Simulation summary

GGA-PBEsol run on Mo3GeSi5 (space group I4mm) finished: N(E) within ~0.2 eV of E_F = 0.093 states/eV per atom
r²SCAN run on CaPdSi2Ge (space group I4mm), lattice parameters set to CaPdGa2Ge values finished: N(E) within ~0.2 eV of E_F = 0.207 states/eV per atom
mBEEF run on In4Sb3Se (space group Pmm2), lattice parameters set to Sc4Sb3Se values finished: N(E) within ~0.2 eV of E_F = 0.365 states/eV per atom
GGA-PBEsol run on D019 WCo3, FM spin arrangement finished: N(E) within ~0.2 eV of E_F = 0.757 states/eV per atom, spin polarisation near the Fermi level = -3.59 %, maximum local spin moment = 0.305 μB